Calculated properties

* MgO3V2 (C2/m, No. 12): HSE06 theoretical least direct gap 3.17 eV, density 4.96 g/cm³, energy above competing phases 9 meV/atom
* CsFe5S12Zn4 (P1, No. 1): r2SCAN volume 21.8 Å³/atom
* Cu2GeO5 (P21/m, No. 11): r2SCAN density 4.80 g/cm³, energy above competing phases 146 meV/atom, cohesive energy 4.16 eV/atom, states at Fermi level 0.19 per eV per atom
* TiVOsAl (F-43m): r2SCAN volume 14.5 Å³/atom